DFT (r2SCAN) gives tetragonal Ni2Pd7Sb(001) surface in #129 a surface formation energy of 1.3 J/m^2. r2SCAN+U gives rutile-type zirconium oxide a calculated band gap E_g of 4.1 eV. In the lab, ZrO2 (phase not stated) shows a band gap of 5.8 eV. DFT (r2SCAN) gives trigonal Ga2IrO6 in #150 a volume per atom of 10 A^3/atom. hybrid DFT (HSE06) gives orthorhombic O7Ru2Sr2 in #46 a calculated band gap E_g of 1.5 eV. DFT (r2SCAN) predicts that monoclinic BaO7W2 in #15 has a volume per atom of 14 A^3/atom. DFT (r2SCAN) gives triclinic CsF22H6NSi2Sr in #1 a shear modulus of 4 GPa and a Young's modulus of 11 GPa. r2SCAN+rVV10 gives monoclinic AgCl4Hg in #14 a heat of formation of -0.7 eV atom⁻¹. r2SCAN+rVV10 gives monoclinic Ag2NbO3 in #14 a heat of formation of -1.8 eV atom⁻¹. r2SCAN+U gives tetragonal Cr4NbO14W2 in #102 a largest atom-resolved magnetic moment of 2.48 μB, a saturation magnetisation μ_0M_s of 0.00 T and a lowest energy among non-FM spin configurations, referenced to FM of -5 meV per magnetic atom. DFT (r2SCAN) gives hexagonal MnN3Nb2 in #189 a net spin moment of 0.0 μ_B/atom. DFT (r2SCAN) predicts that hexagonal Ga3N5Sc2 in #186 has a volume per atom of 12 A^3/atom. DFT (r2SCAN) predicts that trigonal Al2AuCr in #164 (remark: the magnetic order is undecided) has a largest atom-resolved magnetic moment of 2.74 μB, a saturation magnetisation μ_0M_s of 0.00 T and a magnitude of the spin polarization at the Fermi level of 0.00 %. a test of r2SCAN's magnetic order (no splitting calculated) gives monoclinic CuHgO6Se2 in #14 a mean AM spin splitting at the HSE06 level of 0.000 eV. r2SCAN+rVV10 gives trigonal MoNi2S5 in #156 a volume per atom of 16 A^3/atom. DD-RSH-CAM with spin-orbit coupling gives orthorhombic BaSSe2Zr in #62 an offset of the lowest direct gap above the band gap calculated with DD-RSH-CAM of 0.00 eV. r2SCAN+U gives monoclinic Cu2FO2Rh in #11 a volume per atom of 12 A^3/atom. DFT (r2SCAN) predicts that half-Heusler titanium nickel stannide(210) surface in #216 (without spin polarization) has a surface formation energy of 2.1 J/m^2. r2SCAN+rVV10 gives cubic lithium astatide (LiAt) in #225 a crystal density of 6.14 g/cm3 and a decomposition energy ΔE_d (compound minus competing phases) of -801 meV per atom. DFT (r2SCAN) predicts that CaHfO in Cm has a largest atom-resolved magnetic moment of 0.20 μB, a saturation magnetisation μ_0M_s of 0.00 T, a magnitude of the spin polarization at the Fermi level of 0.00 % and a lowest energy among non-FM spin configurations, referenced to FM of -8 meV per magnetic atom. DFT (r2SCAN) predicts that hexagonal MnPTi in #189 has a calculated band gap E_g of 0.0 eV. DFT (r2SCAN) predicts that orthorhombic MnNiSc in #74 has a heat of formation of -0.4 eV atom⁻¹. DFT (r2SCAN) predicts that tetragonal Al16CrTi15 in #123 has a net spin moment of 0.0 μ_B/atom. r2SCAN+rVV10 predicts that monoclinic Nb2O7Sn in #9 has a heat of formation of -2.5 eV atom⁻¹. r2SCAN+U predicts that trigonal Co3Cu2O5 in #164 has a shear modulus of 51 GPa and a Young's modulus of 139 GPa.